DFT results

Q: What does r2SCAN molecular dynamics give for the recoil ejection of Al from the surface of initially adsorbate-free Al(111) slab with O added at an areal density of 10.9 nm⁻² (Al launched straight out along the surface normal, E<sub>recoil</sub> = 9.519 eV, 9×Al-Al + 3×Al-O bonds, 0.68 Å under the highest atom, A = 0.83 nm², T = 0 K, one run)?
A: The kinetic energy of Al along the surface normal at t = 55.05 fs is 2.41 eV, the kinetic energy of Al along the surface normal at t = 66.6 fs is 1.73 eV, the kinetic energy of Al along the surface normal at t = 83.52 fs is 1.04 eV and the kinetic energy of Al along the surface normal at t = 104.52 fs is 0.81 eV.